Calculated properties

r2SCAN+U run on MnSeO3 (Pnma) finished: thermal-conductivity-weighted median phonon mean free path Λ50 at 300 K (Boltzmann transport, r2SCAN with Hubbard U) = 11.6 nm, r2SCAN+U BTE 4ph share of heat-carrying phonon scattering at T = 300 K = 5.5 %
r2SCAN+U run on zinc iron tin oxide ZnFeSn2O6 (P1) finished: thermal-conductivity-weighted median phonon mean free path Λ50 at 300 K (Boltzmann transport, r2SCAN with Hubbard U) = 48.5 nm, r2SCAN+U BTE 4ph share of heat-carrying phonon scattering at T = 300 K = 10.3 %
r2SCAN+U run on manganese titanium oxide Mn2TiO4 (Pnma) finished: thermal-conductivity-weighted median phonon mean free path Λ50 at 300 K (Boltzmann transport, r2SCAN with Hubbard U) = 9.8 nm, r2SCAN+U BTE 4ph share of heat-carrying phonon scattering at T = 300 K = 16.6 %
r2SCAN+U run on strontium iron uranium oxide Sr2FeUO6 (P21/c) finished: thermal-conductivity-weighted median phonon mean free path Λ50 at 300 K (Boltzmann transport, r2SCAN with Hubbard U) = 24.6 nm, r2SCAN+U BTE 4ph share of heat-carrying phonon scattering at T = 300 K = 8.1 %
r2SCAN+U run on cobalt niobium oxide CoNb2O6 (Pbcn) finished: thermal-conductivity-weighted median phonon mean free path Λ50 at 300 K (Boltzmann transport, r2SCAN with Hubbard U) = 33.5 nm, r2SCAN+U BTE 4ph share of heat-carrying phonon scattering at T = 300 K = 4.2 %
r2SCAN+U run on Mn3O2F4 (P42/mnm) finished: thermal-conductivity-weighted median phonon mean free path Λ50 at 300 K (Boltzmann transport, r2SCAN with Hubbard U) = 19.5 nm, r2SCAN+U BTE 4ph share of heat-carrying phonon scattering at T = 300 K = 7.4 %
r2SCAN+U run on gold chromium oxide AuCrO4 (P-1) finished: thermal-conductivity-weighted median phonon mean free path Λ50 at 300 K (Boltzmann transport, r2SCAN with Hubbard U) = 62.8 nm, r2SCAN+U BTE 4ph share of heat-carrying phonon scattering at T = 300 K = 4.1 %
r2SCAN+U run on β-NiUO4 finished: thermal-conductivity-weighted median phonon mean free path Λ50 at 300 K (Boltzmann transport, r2SCAN with Hubbard U) = 21.4 nm, r2SCAN+U BTE 4ph share of heat-carrying phonon scattering at T = 300 K = 6.6 %
r2SCAN+U run on double perovskite La2NiTiO6 finished: thermal-conductivity-weighted median phonon mean free path Λ50 at 300 K (Boltzmann transport, r2SCAN with Hubbard U) = 74.3 nm, r2SCAN+U BTE 4ph share of heat-carrying phonon scattering at T = 300 K = 5.1 %
r2SCAN+U run on Li2CoF4 (Imma) finished: thermal-conductivity-weighted median phonon mean free path Λ50 at 300 K (Boltzmann transport, r2SCAN with Hubbard U) = 19.7 nm, r2SCAN+U BTE 4ph share of heat-carrying phonon scattering at T = 300 K = 8.8 %, enhancement of lattice thermal conductivity by isotopic purification at 300 K (r2SCAN+U) = 0.18 %
r2SCAN+U run on Fe2B2O5 (P-1) finished: thermal-conductivity-weighted median phonon mean free path Λ50 at 300 K (Boltzmann transport, r2SCAN with Hubbard U) = 22.4 nm, r2SCAN+U BTE 4ph share of heat-carrying phonon scattering at T = 300 K = 11.5 %
r2SCAN+U run on orthorhombic DyCrO3 finished: thermal-conductivity-weighted median phonon mean free path Λ50 at 300 K (Boltzmann transport, r2SCAN with Hubbard U) = 92.1 nm, r2SCAN+U BTE 4ph share of heat-carrying phonon scattering at T = 300 K = 6.9 %